r2SCAN meta-GGA run on Ti9S10 (space group Cm) finished: mass per unit volume = 4.18 g/cm^3, E_compound − E_competing phases = 61 meV per atom, cohesive energy per atom = 5.35 eV atom⁻¹, DOS(EF) = 0.33 per eV per atom
r2SCAN meta-GGA run on La4IrCu2Si3HI (space group R3m) finished: mass per unit volume = 6.73 g/cm^3, E_compound − E_competing phases = 50 meV per atom, cohesive energy per atom = 4.89 eV atom⁻¹, DOS(EF) = 0.43 per eV per atom
r2SCAN meta-GGA run on Ta2CN (space group I41/amd) finished: mass per unit volume = 14.76 g/cm^3, E_compound − E_competing phases = 160 meV per atom, cohesive energy per atom = 7.94 eV atom⁻¹, DOS(EF) = 0.40 per eV per atom
r2SCAN meta-GGA run on YZr2 (space group P6/mmm) finished: mass per unit volume = 5.84 g/cm^3, E_compound − E_competing phases = 91 meV per atom, cohesive energy per atom = 5.08 eV atom⁻¹, DOS(EF) = 0.91 per eV per atom